Computed values

We ran rev-vdW-DF2 on Al(C2H5)(acac) adsorbed on Al/Co-terminated CoAl(110) (acac: acetylacetonate) (remark: this method missed its lab check; the program warned about an electronic state) and found that its formation energy w.r.t. Al(s) + CH4(g) + H2O(g) + H2(g) is 2.75 eV. We ran rev-vdW-DF2 on Mo(NH2)I3 adsorbed on Mo/N-terminated β-Mo2N(001) (remark: this method missed its lab check; the program warned about an electronic state; close to its periodic image, so may depend on the cell's size; some starts fell apart, so it may be short-lived) and found that its formation energy w.r.t. Mo(s) + HI(g) + NH3(g) + H2(g) is -6.76 eV. When OH adsorbed on the (110) facet of Mo3Si with Si as the terminating layer is calculated with optB88-vdW//rev-vdW-DF2 (remark: the same calculation in rev-vdW-DF2 missed its lab check), the formation energy w.r.t. H2O(g) + H2(g) is -0.86 eV. We ran r²SCAN+rVV10//rev-vdW-DF2 on Si(CH3)2* on Ir(111) (remark: the same calculation in rev-vdW-DF2 missed its lab check) and found that its formation energy relative to CH4(g), SiH4(g) and H2(g) is -1.67 eV. We ran r²SCAN+rVV10//rev-vdW-DF2 on C2 on Ni/Si-terminated NiSi(111) with 13.0 preadsorbed Si atoms per nm² (A = 1.16 nm²) (remark: the same calculation in rev-vdW-DF2 missed its lab check on clean surfaces; the surface itself rearranges) and found that its formation energy w.r.t. CH4(g) + H2(g) is 4.61 eV and its coverage-induced change in adsorption energy from the clean surface (positive if weaker) is 0.82 eV. We ran rev-vdW-DF2 on Al(CH3CH(CH2)CH3)Cl adsorbed on Al-terminated γ-TiAl(110) (remark: this method missed its lab check) and found that its formation energy w.r.t. Al(s) + CH4(g) + HCl(g) + H2(g) is 0.03 eV. We ran RPBE//rev-vdW-DF2 on SiH3SiH2 adsorbed on Si-terminated CoSi2(111) with 16.1 × 10¹⁴ atoms/cm² of predeposited Si (A = 1.12 nm²) (remark: the same calculation in rev-vdW-DF2 missed its lab check on clean surfaces) and found that its formation energy w.r.t. SiH4(g) + H2(g) is -0.21 eV. When Mo(CH3NCH2)(N(CH3)2)3 adsorbed on Mo(110) precovered with 9.1 C per nm² (1.75 nm² cell) is calculated with rev-vdW-DF2 (remark: this method missed its lab check on clean surfaces; the surface itself rearranges; the layer has a lower arrangement that the search missed; may include a further rebuilding of the surface), the formation energy w.r.t. Mo(s) + CH4(g) + NH3(g) + H2(g) is 5.15 eV and the coverage-induced change in adsorption energy from the clean surface (positive if weaker) is 0.46 eV. When F interstitial in amorphous Ga2O3 (site where it relaxes to a fluoride ion in the -1 charge state, d(F–Ga) = 1.97, 2.26, 2.32 Å, EF = EC, μ_F = ½E(F2)) is calculated with r2SCAN meta-GGA (remark: a learned potential made the glass; not checked against measurements; one site in one model), the formation energy of the defect in the -1 charge state is -3.30 eV. We ran HSE06 hybrid DFT on N-doped amorphous In-Ga-O (one N_O, In:Ga = 1:2) (mean across 5 sites, defect anion's nearest neighbours 1 In and 2 Ga, Fermi level at Ec, referred to ½N2 and ½O2) (remark: a learned potential made the glass; not checked against measurements, and a related check on crystals missed; a single hole may be bound too weakly) and found that its formation energy of the defect in the 0 charge state is 4.68 eV. When Ru(acac)(CO)2 adsorbed on Ru(0001) (acac: acetylacetonate) is calculated with RPBE//rev-vdW-DF2 (remark: the same calculation in rev-vdW-DF2 missed its lab check), the formation energy w.r.t. Ru(s) + CH4(g) + H2O(g) + H2(g) is 9.83 eV. When self-trapped holes (a peroxide at charge +2) in amorphous In-Zn oxide (In:Zn = 1:2) (on atoms within a few Å of an O site at the top of the valence band, originally bonded to Zn at 1.89 Å, Zn at 2.00 Å, In at 2.17 Å, In at 2.51 Å, Fermi level at the conduction band minimum, against the perfect film) is calculated with HSE06 (relaxed in HSE06) (remark: a learned potential made the glass; not checked against measurements, and a related check on crystals missed; one site in one model; includes a lasting rearrangement of the glass), the formation energy of the defect in the +2 charge state is 2.84 eV. We ran r2SCAN meta-GGA on Cl on O's site in amorphous In-Ga oxide (In:Ga = 2:1) (at an O site originally bonded to Ga at 1.86 Å, Ga at 1.94 Å, In at 2.26 Å, Fermi level at the conduction band minimum, against ½Cl2 and ½O2) (remark: a learned potential made the glass; not checked against measurements; one site in one model) and found that its formation energy of the defect in the +1 charge state is 1.35 eV. When CH3CHCHCH2* on Rh(111) is calculated with r²SCAN+rVV10//rev-vdW-DF2 (remark: the same calculation in rev-vdW-DF2 missed its lab check; the slab's lower magnetic state isn't used), the formation energy w.r.t. CH4(g) + H2(g) is 2.29 eV. We ran DD-PBE0 on N2 as a molecular interstitial in an amorphous oxide with cation composition In:Zn = 2:1 (cavity-adjacent position occupied in the 0 charge state by molecular N2, with a 2.32 Å Zn–N bond and the second N uncoordinated by metal, εF at the CBM, chemical potential taken from N2 gas) (remark: a learned potential made the glass; not checked against measurements; without dispersion; one site in one model) and found that its formation energy of the defect in the 0 charge state is 1.45 eV. When Ti(CH3CH(CH3)O)3N adsorbed on N/Ti-terminated TiN(100) is calculated with rev-vdW-DF2 (remark: this method missed its lab check), the formation energy relative to Ti(s), CH4(g), H2O(g), NH3(g) and H2(g) is 0.27 eV.